Within PBEsol, fully quasi-harmonic, TiB (Cmcm) is found to have a fully quasi-harmonic average linear thermal expansivity at room temperature using the PBEsol functional of 5.9 ×10⁻⁶ K⁻¹. In the lab, TiB (Pnma) shows a linear thermal expansion coefficient of 8.6 10⁻⁶/K.